At the r2SCAN+U level, CrOF (#14) shows an enthalpy of formation of -2.6 eV atom⁻¹.